Simulation summary

We ran r2SCAN+rVV10 on the (210) surface plane of nitrous oxide (N₂O) (Pnma, orthorhombic) and found that its surface energy is 0.1 J/m².
We ran r2SCAN+rVV10 on tetragonal strontium bismuth tantalate(101) surface and found that its surface energy is 1.2 J/m².
We ran r2SCAN+rVV10 on the (12-32) surface plane of potassium metaborate (KBO₂) (R-3c, rhombohedral) and found that its surface energy is 0.5 J/m².
We ran r2SCAN on the (122) surface of MgZnSe2 (Pmn21) and found that its surface energy is 0.5 J/m².